Computed values

At the hybrid DFT (HSE06) level, a substitutional Mn impurity at the Si site (Mn_{Si}) in 4H-CSi (space group P6_3mc) (4H polytype, charge 0, spin 3/2, on the hexagonal site of Si, about C3v symmetry, nucleus: Si with 4 C at 1.87 to 1.89 Å, 3.12 Å from the atom with the most spin, mean of 3 alike) (remark: may be spin-contaminated; the isotropic part lacks core polarization) shows a smallest-magnitude principal value of the ²⁹Si hyperfine tensor of -13.4 MHz, a middle principal silicon-29 HFC value by magnitude of -13.9 MHz and a largest-magnitude principal component of A(²⁹Si) of -16.8 MHz.
At the hybrid DFT (HSE06) level, a defect pair of a vacancy on the Si sublattice and a vacancy on the Ge sublattice (V_{Si}–V_{Ge}) in zinc-blende GeSi (an ordered alloy, charge +1, spin 1/2, about Cs symmetry, nucleus: Si with 3 Ge at 2.39 to 2.40 Å, with the most spin) (remark: the isotropic part lacks core polarization) shows a smallest-magnitude principal value of the ²⁹Si hyperfine tensor of -230 MHz, a middle principal silicon-29 HFC value by magnitude of -231 MHz and a largest-magnitude principal component of A(²⁹Si) of -371 MHz.
At the hybrid DFT (HSE06) level, substitutional Pd (Pd_{Si}) in diamond cubic Si (charge -1, spin 1/2, about C1 symmetry, nucleus: Si with 4 Si at 2.35 to 2.38 Å, 3.67 Å from the atom with the most spin, mean of 2 alike) (remark: not the lowest state that a search found; the ground state is unsure; rough, as it's sensitive to the k-mesh; the isotropic part lacks core polarization) shows a smallest-magnitude principal value of the ²⁹Si hyperfine tensor of -18.7 MHz, a middle principal silicon-29 HFC value by magnitude of -19.2 MHz and a largest-magnitude principal component of A(²⁹Si) of -26.2 MHz.
According to hybrid DFT (HSE06), F on O's site next to a vacancy of Si in Si2N2O (space group Cmc21) (charge -2, spin 1/2, about C1 symmetry, nucleus: Si with 3 N at 1.63 to 1.79 Å and 1 O at 1.66 Å, 4.46 Å from the atom with the most spin) (remark: the isotropic part lacks core polarization) has a smallest-magnitude principal value of the ²⁹Si hyperfine tensor of -6.71 MHz, a middle principal silicon-29 HFC value by magnitude of -6.81 MHz and a largest-magnitude principal component of A(²⁹Si) of -10.2 MHz.
According to hybrid DFT (HSE06), B on Si's site in α-quartz SiO2 (space group P3221) (charge +1, spin 1, about C2 symmetry, nucleus: Si with 4 O at 1.60 to 1.66 Å, 3.55 Å from the atom with the most spin, mean of 2 alike) (remark: a lower, rearranged state exists; HSE06, which gave the structure, may spread the hole too far; the isotropic part lacks core polarization) has a smallest-magnitude principal value of the ²⁹Si hyperfine tensor of 0.28 MHz, a middle principal silicon-29 HFC value by magnitude of 2.39 MHz and a largest-magnitude principal component of A(²⁹Si) of 2.69 MHz.
According to hybrid DFT (HSE06), a defect pair of a substitutional P impurity at the Si site and a substitutional B impurity at the Si site (P_{Si}–B_{Si}) in beta-N4Si3 (space group P6_3/m) (charge +1, spin 1/2, about C1 symmetry, nucleus: Si with 4 N at 1.71 to 1.82 Å, 1.82 Å from the atom with the most spin) (remark: the isotropic part lacks core polarization) has a smallest-magnitude principal value of the ²⁹Si hyperfine tensor of 25.4 MHz, a middle principal silicon-29 HFC value by magnitude of 25.9 MHz and a largest-magnitude principal component of A(²⁹Si) of 26.5 MHz.